| crystal | space group | case | theory | remark | result |
|---|---|---|---|---|---|
| orthorhombic Sr3Fe2O5 | Immm, #71 | - | r2SCAN+U | - | net magnetization 0.00 Bohr magnetons per atom |
| LiNbO3-type MgTiO3 | R3c | (11-20) surface, ending in O over O and O | DFT (r2SCAN) | - | perpendicular relaxation of the outermost oxygen atoms away from the slab's central plane -0.68 Å |
| Y2(CO3)3 | I213 | Ca on Y's site, in the growth that favours it most | r2SCAN with HSE06 band edges | further charges may be stable | formation energy at the VBM for charge state 0 1.35 eV; formation energy at the VBM for charge state -1 3.53 eV |
| rhombohedral plutonium monosulfide (PuS) | R-3m, #166 | (01-12) surface plane, PuS termination above PuS | DFT (r2SCAN) | - | isotropic surface stress f (tensile positive) 0.3 N/m |
| tetragonal Ag2AlBSe4 | I-4, #82 | (110) surface plane, Se termination above AgB, from the bulk band edges | hybrid DFT (HSE06) | - | E_vac − E_CBM 3.77 eV |
| orthorhombic yttrium molybdate | Pbcn, #60 | (011) surface plane, 2 O (out of 3 O) termination above Mo (out of MoO), O (out of MoO), O, O, O, O, O (out of 3 O), O, Y2Mo2, 6 O, Y2Mo2, O, 3 O, O, O, O, O, MoO, MoO, O, O, O, O, 3 O and O, from the bulk band edges | hybrid DFT (HSE06) | - | ionisation energy 9.30 eV |
| gamma-indium monoselenide | R3m, #160 | missing In atom, Wyckoff 3a (0, 0, 0), at the chemical potential limit that most favors the defect | r2SCAN+rVV10 with HSE06 band edges | further charges may be stable | formation energy at the VBM for charge state 0 2.21 eV; formation energy at the VBM for charge state -1 2.25 eV; formation energy at the VBM for charge state -2 3.81 eV; formation energy at the VBM for charge state -3 5.16 eV |
| monoclinic silicon disulfide (SiS2) | P21/c, #14 | missing S atom, on the 4e position, fractional coordinates 0.25, 0.14, 0.49 | r2SCAN+rVV10 with HSE06 band edges | - | free-to-bound emission linewidth at 300 K (hole capture in charge state -1) 0.51 eV |
| orthorhombic La7GdO12 | I212121, #24 | (111) surface plane, O termination above 2 O, from the bulk band edges | hybrid DFT (HSE06) | - | E_vac − E_CBM 1.00 eV |
| hexagonal WMoSe2S2 | P-6m2, #187 | H interstitial | r2SCAN+rVV10 with HSE06 band edges | - | charge-state transition level (+/0) referenced to the VBM 1.21 eV; charge-state transition level (+/0) under the CBM 0.05 eV |
| monoclinic hafnium oxide | P21/c, #14 | In-for-Hf substitution paired with a La-for-Hf substitution | DFT (r2SCAN) | - | association energy (positive if bound) for In_Hf[-] + La_Hf[-] -> (In_Hf–La_Hf)[2-] -0.09 eV |
| CaAl2Si2-type BaMg2As2 | - | missing As atom | hybrid DFT (HSE06) | further charges may be stable | charge-state transition level (3+/2+) referenced to the VBM 0.01 eV; charge-state transition level (3+/2+) under the CBM 1.66 eV; charge-state transition level (2+/+) referenced to the VBM 0.45 eV; charge-state transition level (2+/+) under the CBM 1.22 eV; charge-state transition level (+/0) referenced to the VBM 1.64 eV; charge-state transition level (+/0) under the CBM 0.03 eV |